Q: What does harmonic transition-state theory on RPBE//rev-vdW-DF2 give for the decomposition of chemisorbed or physisorbed CH3N(CH2)CH2CH2N(CH3)CH3 to surface-bound CH3N(CH)CH2CH2N(CH3)CH3 and H on Al/Co-terminated CoAl(110)?
A: The log10 of the forward rate constant in s⁻¹ at 200 °C is 11.0, the log10 of the forward rate constant in s⁻¹ at 300 °C is 11.4, the log10 of the forward rate constant in s⁻¹ at 400 °C is 11.7 and the log10 k_b (s⁻¹ per site, unit coverages) at 300 °C is 4.4.

Q: What does HSE06 give for iridium silicide (Ir4Si5) (P21/m) (relaxed using the r2SCAN functional, b the shortest axis and c the longest)?
A: The average Fermi velocity is 8.85 ×10⁵ m/s.

Task: estimate the harmonic transition-state theory on rev-vdW-DF2 result for the reaction SiICH2CHCH2* → CH2CHCH2* + SiI* on Si-terminated CoSi2(111) (remark: this method missed its lab check on barriers).
Answer: log10 of the forward rate constant in s⁻¹ at 200 °C 0.9, log10 of the forward rate constant in s⁻¹ at 300 °C 3.1, log10 of the forward rate constant in s⁻¹ at 400 °C 4.6 and log10 k_b (s⁻¹ per site, unit coverages) at 300 °C 3.4

Task: estimate the r2SCAN on r2SCAN+rVV10 geometries result for a C atom (bonded to H and 2 C, and to Ir of the surface; one of 5 alike) of intact adsorbed aniline on bare Ir(111) surface (0.98 nm⁻² coverage).
Answer: initial-state Bader charge of C (no core hole) -0.12 e, final-state partial charge on C from Bader analysis, including the charge of the core hole -1.16 e, core-hole-induced increase in the adsorbate's Bader electron count (overestimates CT) 0.87 and CLS_max − CLS_min for C 1s over like atoms (initial state) 0.35 eV

Task: estimate the HSE06 + Boltzmann transport with a constant mean free path result for ordered Mg0.75Hg0.25 (P63/mmc) (r2SCAN-optimized geometry) (remark: not checked against measurements).
Answer: orbital contribution to the transverse MR ratio (3-axis avg., B·λ = 100 T·nm) 1.8 %, orbital contribution to the transverse MR ratio (3-axis avg., B·λ = 1000 T·nm) 57 %, orbital contribution to the longitudinal magnetoresistance at Bλ = 100 T nm, averaged over x, y and z 0.55 % and orbital contribution to the longitudinal magnetoresistance at Bλ = 1000 T nm, averaged over x, y and z 11 %

Q: What does r2SCAN give for a Zn atom (bonded to 4 O at 1.93 to 2.00 Å) in amorphous 1:3:2 indium-gallium-zinc oxide (defect-free quenched configuration #7) (remark: such values missed their lab check; a learned potential made the glass)?
A: The ⁶⁷Zn quadrupolar coupling constant C_Q is 14.9 MHz and the EFG asymmetry parameter η is 0.74.

Q: What does RPBE give for a Si dangling bond (backed by three Si, a centre of the Pb family) near the interface of SiO2 on (110) silicon (0.7 Å into the Si from interface 2, total charge 0, reaction: Si• + H2O → Si-OH + H) (remark: one path at one site in one model; the bonds that change differ from those named; the released atom ends up bonded, not free; not checked against measurements)?
A: The ΔE_TS vs. DB⁰ + H2O(g) is 1.72 eV.

Task: estimate the PBEsol in Quantum ESPRESSO on r2SCAN+rVV10 geometries result for a free-standing HfO2 slab (parent phase: antipolar orthorhombic Pbca, orientation: (010), cation layers: 6) (planes indexed in a 10.0 × 5.2 × 5.0 Å lattice, strained by -1.5% along both in-plane axes, bare surfaces) (remark: not checked against measurements).
Answer: E_surf (mean of both faces, relative to the equally strained crystal) 1.88 J/m²

Q: What does HSE06 give for Re at the Zr position (Re(Zr)) in zirconium dioxide (P42/nmc)?
A: The nearest-neighbour distance d_NN of Re (neighbour: O), charge 0 is 2.00 Å, the off-centre displacement of the Re atom at charge 0 is 0.01 Å, the nearest-neighbour distance d_NN of Re (neighbour: O), charge -1 is 2.09 Å and the off-centre displacement of the Re atom at charge -1 is 0.00 Å.

Q: What does r2SCAN give for C_i near the SiO2/4H-SiC(1-100) interface (0.9 Å into the 4H-SiC from interface 1, bonded to 3 C at charge +2, bonded to 3 C + 1 Si at charge -4, Fermi level at the VBM of 4H-SiC, against graphite) (remark: one site in one model; includes a wider rearrangement of the stack; the defect moves or rebonds away from this site; not converged with the cell's size; an unsure charge correction; not checked against measurements)?
A: The defect formation energy in charge state -2 is 6.60 eV, the defect formation energy in charge state -3 is 8.87 eV and the defect formation energy in charge state -4 is 11.65 eV.

Q: What does B2GP-PLYP-D3(BJ)//ωB97X-D3(BJ) give for the ionizing electron–AlH2(OSiH3) collision in the gas phase that yields the AlH2 cation, a neutral SiH3O fragment and 2 free electrons (remark: not checked against measurements)?
A: The reaction threshold energy from thermochemistry at 0 K is 12.94 eV.

Task: estimate the a collision-limit estimate on CCSD(T)//PBE0-D3(BJ) result for the gas-phase reaction GeF → Ge + F (remark: not checked against measurements).
Answer: log10(k∞,max/s⁻¹) at 200 °C -40.0, log10(k∞,max/s⁻¹) at 300 °C -30.4 and log10(k∞,max/s⁻¹) at 400 °C -23.7

Task: estimate the ωB97M-V/SMD//B3LYP-D4 result for the second intermediate in the aqueous cleavage of the Si-Si bond of SiH3-SiH3 (a cluster model of silicon) by HO2⁻ (keeping its O-O bond) (3 further explicit waters, etchant at 1 mol/L, associative path; at this point: with the bond broken and a new group on the center).
Answer: net atomic charge of the silicon centre from intrinsic atomic orbitals 1.02 e, IAO charge on the leaving Si -0.18 e and Si–O Wiberg index for the newly created bond 0.68

Q: What does r2SCAN+rVV10 give for one CH4 molecule in a-SiO2 with a low mass density (at rest in the deepest energy well of a single cell, centered 3.5 Å from the closest atom of the undisturbed matrix, with a closest contact of 2.76 Å between H and O) (remark: the glass is a bond-switching model)?
A: The net Bader charge on the molecule is 0.00 e, the maximum bond length in the molecule is 1.093 Å, the displacement of the most displaced atom of the amorphous host is 0.03 Å and the strain energy of the glass network is 0.00 eV.

Q: What does harmonic transition-state theory on r2SCAN+rVV10//rev-vdW-DF2 give for MoO2(NH)Br(ad) → MoO2(NH)(ad) + Br(ad) on β-Mo2N(001) (Mo/N-terminated) (remark: the same calculation in rev-vdW-DF2 missed its lab check on barriers; the program warned about an electronic state)?
A: The log10 of the forward rate constant in s⁻¹ at 200 °C is 12.0, the log10 of the forward rate constant in s⁻¹ at 300 °C is 12.1, the log10 of the forward rate constant in s⁻¹ at 400 °C is 12.2 and the log10 k_b (s⁻¹ per site, unit coverages) at 300 °C is 11.2.

Task: estimate the DD-PBE0 on HSE06 geometries result for Cu at an interstitial site (Cu(i)) in zinc-blende Si0.5Ge0.5 (an ordered alloy, charge 0, spin 1/2, about Td symmetry, nucleus: Si with 4 Ge at 2.40 Å, 9.9 Å from the atom with the most spin, mean of 12 alike) (remark: probably depends on the cell's size; the isotropic part lacks core polarization).
Answer: A_iso(²⁹Si) -3.95 MHz and A_dip(²⁹Si) (A∥ = A_iso + 2A_dip) -0.41 MHz